Calculated properties

According to PET-OMAD-S (machine-learned potential), CoB [Pnma] (+2% uniaxial strain along [100], other dimensions held) has a total energy per atom referenced to zero strain of 4.105 meV per atom and an axial stress under uniaxial loading (tensile positive) of 8.587 GPa.

At the MACE-MPA-0+D3(BJ) (machine-learned potential) level, CdHg2ZnTe4 [Pmm2] (-2.4% [001] uniaxial strain) shows a total energy per atom referenced to zero strain of 1.193 meV per atom and an axial stress under uniaxial loading (tensile positive) of -0.454 GPa.

At the revPBE level, Ag3Cu3Sn2 [Pm] (+3% biaxial strain in the (001) plane, other dimensions held) (remark: doubtful) shows a total energy per atom referenced to zero strain of 16.60 meV per atom.

At the PET-MAD-S 1.6 (machine-learned potential) level, In2BAlN4 [I-4] (+2% equibiaxial strain in (001)) shows a total energy per atom referenced to zero strain of 6.569 meV per atom and an average in-plane normal stress (+ tensile, − compressive) of 4.631 GPa.

According to PET-OMAD-S (machine-learned potential), Ba3Al2Si2 [Immm] (-1.5% equibiaxial strain in (100)) has a total energy per atom referenced to zero strain of 3.290 meV per atom and an average in-plane normal stress (+ tensile, − compressive) of -1.155 GPa.

At the PBEsol level, K3Ta2NbO9 [P4/mmm] (+1% equibiaxial strain in (110)) shows a total energy per atom referenced to zero strain of 2.944 meV per atom and an average in-plane normal stress (+ tensile, − compressive) of 3.823 GPa.

According to Stillinger-Weber (force field), wurtzite zinc sulfide (-3.6% [11-20] uniaxial strain) has a total energy per atom referenced to zero strain of 7.670 meV per atom and an axial stress under uniaxial loading (tensile positive) of -4.166 GPa.

According to PET-OMat-S (machine-learned potential), Pb6SeS5 [C2/m] (+0.75% equibiaxial strain in (010)) has a total energy per atom referenced to zero strain of 0.851 meV per atom and an average in-plane normal stress (+ tensile, − compressive) of 0.649 GPa.

At the PBE level, YScInN3 [P3m1] (+1.5% equibiaxial strain in (0001)) shows a total energy per atom referenced to zero strain of 6.885 meV per atom and an average in-plane normal stress (+ tensile, − compressive) of 5.470 GPa.

According to Stillinger-Weber (force field), ordered Cd0.5Hg0.5S [Cm] (+1% strain along [100], no Poisson relaxation) has a total energy per atom referenced to zero strain of 0.827 meV per atom and an axial stress under uniaxial loading (tensile positive) of 1.060 GPa.

According to MACE-MPA-0 (machine-learned potential), ScCdInO4 [Imma] (-3% [100] uniaxial strain) has a total energy per atom referenced to zero strain of 5.684 meV per atom and an axial stress under uniaxial loading (tensile positive) of -4.357 GPa.

At the PET-OMat-S (machine-learned potential) level, Sr2SiCO6 [R32] (+2% equibiaxial strain in (0001)) shows a total energy per atom referenced to zero strain of 4.218 meV per atom and an average in-plane normal stress (+ tensile, − compressive) of 2.146 GPa.

According to GFN1-xTB (tight binding), 2H-WSe2 [P63/mmc] (-1.2% biaxial strain in the (0001) plane) has a total energy per atom referenced to zero strain of 3.493 meV per atom and an average in-plane normal stress (+ tensile, − compressive) of -2.540 GPa.

According to MACE-MPA-0 (machine-learned potential), TiNbO4 [Pca21] (-3.6% biaxial strain in the (100) plane) has a total energy per atom referenced to zero strain of 20.14 meV per atom and an average in-plane normal stress (+ tensile, − compressive) of -7.662 GPa.

At the SevenNet-0+D3(BJ) (machine-learned potential) level, ordered GaTe0.5Se0.5 [P-6m2] (-0.8% [11-20] uniaxial strain) shows a total energy per atom referenced to zero strain of 0.259 meV per atom and an axial stress under uniaxial loading (tensile positive) of -0.386 GPa.

At the PET-MAD-S 1.6 (machine-learned potential) level, GaAl2As3 [Imm2] (biaxially strained by +3% in the (001) plane, cell otherwise fixed) shows a total energy per atom referenced to zero strain of 18.51 meV per atom and an average in-plane normal stress (+ tensile, − compressive) of 4.100 GPa.

According to PET-OMAD-S (machine-learned potential), CoNiGe2 [Pmn21] (-2% equibiaxial strain in (001)) has a total energy per atom referenced to zero strain of 6.770 meV per atom and an average in-plane normal stress (+ tensile, − compressive) of -4.263 GPa.

At the PET-OMat-S (machine-learned potential) level, Ta2NbMoCo8 [P3m1] (+1.6% uniaxial strain along [0001], other dimensions held) shows a total energy per atom referenced to zero strain of 3.219 meV per atom and an axial stress under uniaxial loading (tensile positive) of 4.987 GPa.

At the MACE-MPA-0 (machine-learned potential) level, lutetium tantalate (LuTaO4) [P2/c] (+1.5% strain along [100], no Poisson relaxation) shows a total energy per atom referenced to zero strain of 2.300 meV per atom and an axial stress under uniaxial loading (tensile positive) of 3.915 GPa.

At the PBEsol level, ordered Mg0.6Zn0.4O [R-3m] (+1.12% shear, axes [1-100] and [11-20]) shows a total energy per atom referenced to zero strain of 0.360 meV per atom and a τ_shear of 1.180 GPa.

At the MACE-MPA-0 (machine-learned potential) level, SrAgNiAs2 [I-4m2] (+1% biaxial strain in the (001) plane) shows a total energy per atom referenced to zero strain of 1.055 meV per atom and an average in-plane normal stress (+ tensile, − compressive) of 0.812 GPa.

At the r2SCAN level, Ge3Si2 [R-3m] (+1.2% biaxial strain in the (0001) plane) shows a total energy per atom referenced to zero strain of 3.914 meV per atom and an average in-plane normal stress (+ tensile, − compressive) of 2.368 GPa.

At the r²SCAN+D3(BJ) level, tausonite (strontium titanate) (+1% [001] uniaxial strain) shows a total energy per atom referenced to zero strain of 1.119 meV per atom and an axial stress under uniaxial loading (tensile positive) of 2.987 GPa.

According to PBEsol, ordered In0.5Ga0.5Sb [P3m1] (+2% equibiaxial strain in (0001)) has a total energy per atom referenced to zero strain of 6.703 meV per atom and an average in-plane normal stress (+ tensile, − compressive) of 1.828 GPa.